First-principles data

| Formula | Functional | Result |
|---|---|---|
| gaseous MoBr3 | PBE0-D3(BJ) | permanent dipole moment 0.00 D; HOMO energy -7.13 eV; calculated ΔE_HOMO-LUMO 3.49 eV; vibrational zero-point energy 6.4 kJ/mol; molar entropy in the standard state at 298 K 373 J/(mol K) |
| gaseous In(HCOO) | ωB97X-D3(BJ) | molecular dipole moment 1.42 D |